InW4Se8 in F-43m was studied in r2SCAN, where its mean Bader charge (In) equals 1.11 e, its mean Bader charge (W) equals 1.12 e and its mean Bader charge (Se) equals -0.70 e.
Within r2SCAN, RuTiHf in Imma is found to have a mean Bader charge (Hf) of 1.19 e, a mean Bader charge (Ti) of 0.79 e and a mean Bader charge (Ru) of -1.98 e.